First-principles data

## beta-Ga2O3 in C2/m, Ca on Ga's site next to N on O's site, charge +3, spin 1/2, on the O site with 3 Ga at a mean 1.91 Å and the Ga site with 6 O at a mean 2.00 Å, about C1 symmetry, nucleus: Ga with 4 O at 1.78 to 2.02 Å, 2.76 Å from the atom with the most spin
PBEsol on HSE06 geometries results
remark: the isotropic part lacks core polarization
gallium-69 contact hyperfine constant: 68.9 MHz
axial hyperfine coupling constant b of ⁶⁹Ga (with A∥ = a + 2b): 6.80 MHz

## zinc-blende GaAs in F-43m, Te on As's site next to a vacancy of Ga, charge -1, spin 1/2, about Cs symmetry, nucleus: Ga with 4 As at 2.44 to 2.49 Å, 5.95 Å from the atom with the most spin, mean of 2 alike
DD-PBE0 on HSE06 geometries results
remark: sensitive to the k-mesh; the isotropic part lacks core polarization
gallium-69 contact hyperfine constant: 26.5 MHz
axial hyperfine coupling constant b of ⁶⁹Ga (with A∥ = a + 2b): 6.03 MHz

## hexagonal GaN, Li–B defect pair (Li_Ga–B_Ga), charge -1, spin 1/2, about C1 symmetry, nucleus: Ga with 4 N at 1.94 to 2.00 Å, 3.27 Å from the atom with the most spin
DD-PBE0 on HSE06 geometries results
remark: the isotropic part lacks core polarization
gallium-69 contact hyperfine constant: -9.79 MHz
axial hyperfine coupling constant b of ⁶⁹Ga (with A∥ = a + 2b): 0.62 MHz